DFT results

Formula & Space group & System & Method & Remark & Density of electronic states g(E) within roughly 0.4 eV on either side of the Fermi level [states/eV per atom] \\
\hline
Sc$_{4}$AuSe$_{3}$ & P2/c & - & vdW-DF2 & - & 0.615 \\
TaCu$_{2}$ & P6/mmm & Hf$_{Ta}$ center, 1/12 substitution & WC & - & 0.310 \\
MgRh$_{2}$BiO$_{6}$ & R3 & V$_{O}$ (q = 0) center (3-fold site), 40-atom simulation cell & GAM & doubtful: the average over energy may be far from the value at the Fermi level itself, and can even change the other way & 0.330 \\
TaVSi$_{2}$As$_{2}$ & P4mm & - & MS-PBEl & - & 0.249 \\